First-principles data

Formula; Symmetry; Case; Method; Remark; Result
GaAl6P4As3; R3m, no. 160; neutral hydrogen interstitial, 42-atom supercell, referenced to the pure elements; r2SCAN+D4; -; formation energy E_f 1.9 eV
Ca2MgO3; P-3m1, no. 164; (11-20) surface, 8.1-Å-thick slab; r2SCAN+D3(BJ); -; valence band maximum below the vacuum level 3.9 eV
Ta2SiGe3; Amm2, no. 38; -; RPA@r2SCAN; -; alloy formation enthalpy from the I4/mmm parent compounds TaGe2 and TaSi2 12.67 meV per atom
NbIr8; I4/mmm, no. 139; neutral niobium antisite on the iridium site (next to 11 Ir and 1 Nb), 27-atom host supercell, Nb-rich regime; hybrid DFT (HSE06); doubtful: it includes the strain energy of another functional's geometry; formation energy E_f -1.8 eV
Cr3AgO8; P-1, no. 2; neutral copper interstitial, supercell size: 36 atoms; HSE12; -; "computed occupied-unoccupied gap 1.858 eV; total spin magnetic moment of the cell 10 μ_B; largest atomic spin magnetic moment 2.549 μ_B"
γ-BeCu; -; -; DFT-PBEsol; -; "density of states within about 0.2 eV of the Fermi energy 0.244 states/eV per atom; average vF 11.18 10⁵ m/s"
Mg2ScSn3; Cmmm; -; DFT (LDA); -; density of states within about 0.2 eV of the Fermi energy 0.468 states/eV per atom
ZrRhSn; P-62c, no. 190; iridium-for-rhodium substitution (9-fold site), substitution level 1/12; optB88-vdW; doubtful: it includes the strain energy of another functional's geometry; substitution energy E_sub 0.2 eV
IrCu; -; (110) film, about 8 Å thick ({110} on the underlying tetragonal axes), with Ag for the outermost Cu; OFR2; -; computed energy band gap 0.0 eV
Hg10SSeTe8; P1, no. 1; bismuth-for-tellurium substitution (site 7 of 8), substitution level 1/16; TM; doubtful: the moment doesn't fit the electron count, so bands are partly filled on this k-mesh; "total spin magnetic moment of the cell 0.556 μ_B; largest atomic spin magnetic moment 0.115 μ_B"
LaPdAgSn2; P4/nmm, no. 129; (100) surface, 9.1-Å-thick slab; hybrid DFT (HSE06); -; electron work function 4.1 eV
Rb5AgO2Te; P4/mmm, no. 123; lead-for-silver substitution, substitution level 1/4; DFT (r2SCAN); -; "total spin magnetic moment of the cell 1 μ_B; largest atomic spin magnetic moment 0.066 μ_B"
ScSCl; Pmmn; sheet, 1 layer; rev-vdW-DF2; -; hole conductivity effective mass (directional harmonic mean) 0.440 m_0
MgLaZnIn; F-43m, no. 216; (110) surface, 12.8-Å-thick slab; DFT-PBEsol; -; computed energy band gap 0.0 eV
TaVIrCo2; Cmmm, no. 65; -; DFT (r2SCAN); -; "density of states within about 0.4 eV of the Fermi energy 0.866 states/eV per atom; alloy formation enthalpy from the P4/mbm parent compounds Ta2IrCo2 and V2IrCo2 28.87 meV per atom"
Sb3Se4; R-3m, no. 166; bromine-for-selenium substitution (3-fold site), substitution level 1/16; r2SCAN+D3(BJ); -; substitution energy E_sub 0.0 eV
BaAg2Al; P63/mmc, no. 194; (10-10) surface, 4.0-Å-thick slab; HSE03+SOC; doubtful: it includes the strain energy of another functional's geometry; surface energy σ 0.8 J m-2
Rb2TeO4; I4/mmm, no. 139; fluorine-for-oxygen substitution (next to 2 Te), substitution level 1/20; MS-B86bl; doubtful: it includes the strain energy of another functional's geometry; substitution energy E_sub -1.3 eV
AlB2N2P; I-4m2, no. 119; (100) surface, 8.9-Å-thick slab; DFT (LDA); -; E_vac − E_CBM 4.2 eV
Sb4As2TeS3; Cm, no. 8; -; HSE06+D3; -; computed energy band gap 0.6 eV
SrMgPd; -; (100) film, about 8 Å thick, with Si for the outermost Pd; DFT-PBEsol; -; electron work function 3.7 eV
GaAl3As4; R3m, no. 160; tin-for-aluminum substitution (site 4 of 6), substitution level 1/18; r2SCAN+rVV10; -; substitution energy E_sub 2.1 eV
LiNbO3-type MgTiO3; R3c, no. 161; iridium-for-titanium substitution, Ir doping level: 12.5%; DFT-PBEsol; -; "total spin magnetic moment of the cell 1 μ_B; largest atomic spin magnetic moment 0.491 μ_B"
Sc3BiS6; P21/m, no. 11; -; r2SCAN+rVV10; -; hole conductivity effective mass (directional harmonic mean) 0.740 m_0
NbWMo3; I4mm, no. 107; (110) surface, 8.9-Å-thick slab; hybrid DFT (HSE06); -; electron work function 4.6 eV
Fe3Ga; Pm-3n, no. 223; chromium-for-iron substitution, substitution level 1/24; r2SCAN+rVV10; doubtful; "density of states within about 0.4 eV of the Fermi energy 0.542 states/eV per atom; spin polarisation of the electronic states near the Fermi level -26.55 %; total spin magnetic moment of the cell 55.16 μ_B; largest atomic spin magnetic moment 2.753 μ_B"
In3GeO6; Cmc21, no. 36; aluminum-for-indium substitution (5-fold site), substitution level 1/12; DFT (r2SCAN); -; density of states within about 0.4 eV of the Fermi energy 0.107 states/eV per atom
Ca4Ag4Te4I3Cl; Cm, no. 8; -; r2SCAN+D3(BJ); doubtful: the cell and its end members may not have kept one structure; alloy formation enthalpy from the R-3m parent compounds CaAgTeI and CaAgTeCl 8.166 meV per atom
Ni6AuIn4Bi; P-6m2; Sn substituting for In (site 2 of 3), 1 in 12; DFT (r2SCAN); -; "lattice parameter a 5.206 angstrom; lattice parameter c 8.742 angstrom; average of the 6 shortest interatomic distances from the doping site 2.585 angstrom; change in average atomic volume 0.021 %"
CuFeBr2I2; C2; neutral Cu vacancy, 30-atom cell; DFT (r2SCAN); not the ground state; "total spin magnetic moment of the cell 24 μ_B; largest atomic spin magnetic moment 3.692 μ_B"
Mg2Cd2STe3; Cm, no. 8; (010) surface, 11.1-Å-thick slab; hybrid DFT (HSE06); -; valence band maximum below the vacuum level 6.1 eV
HfSbTe; Immm; (100) surface, 7.7 Å film; DFT (r2SCAN); -; electron work function 4.3 eV